First-principles data

[r²SCAN+rVV10] Pt3S2 (Cmmm, orthorhombic): V/N = 17.6 Å³/atom
[DFT (r2SCAN)] ordered Mg0.5Zn0.5Sb2 (F222, orthorhombic): incompressibility = 35 GPa
[hybrid DFT (HSE06)] Cd4Hg2K2TeSe6 (P42nm, tetragonal): theoretical VBM–CBM gap = 1.72 eV
[r²SCAN+rVV10] LaOSe (P-3m1, trigonal): net magnetic moment μ = 0.00 Bohr magnetons per atom
[DFT (r2SCAN)] CaSr3B8O16 (P2, monoclinic): high-frequency relative permittivity = 2.66, frequency of the softest optical mode at the Brillouin-zone center = 56 1/cm, highest zone-centre phonon wavenumber with the longitudinal-optical (LO) correction = 1598 1/cm
[DFT (r2SCAN)] PtPdOs2Zr2Hf2Sb4 (R3m, rhombohedral), (11-20) surface plane: surface formation energy = 1.69 J/m²
[r²SCAN+rVV10] rock-salt PbSe (Fm-3m): formation energy from the elements = -0.67 eV per atom; vs observed: formation enthalpy = -100 kJ/mol (cubic, 298 K)
[DFT (r2SCAN)] WSc6O12 (R-3, rhombohedral): formation energy from the elements = -3.57 eV per atom; vs observed: formation enthalpy = -6577.2 kJ/mol
[r²SCAN+rVV10] PbCs2Cl2F2 (I4/mmm, tetragonal), (110) surface plane: surface formation energy = 0.23 J/m²
[r²SCAN+D4] PtP2 (R-3m, rhombohedral), (10-14) surface plane: work function = 5.07 eV
[Meep, on r²SCAN+rVV10 with the gap of HSE06] Ti2O6Te (P21/c, monoclinic): flat-lens zone efficiency η under 532 nm illumination = 54 %
[DFT (r2SCAN)] SnGaIn2Ni2O8 (Cm, monoclinic): G = 50 GPa, modulus of elasticity = 136 GPa